Calculated properties

With optB88-vdW, we obtain for Cu₃Ag₃Al₂ (P6̄2m) (remark: doubtful: it includes the strain energy of another functional's geometry) a formation enthalpy of -0.07 eV per atom.

Calculations on ordered GaP₀.₈Sb₀.₂ (Cm) with MACE-MPA-0 (machine-learned potential) yield a formation enthalpy of -0.35 eV per atom.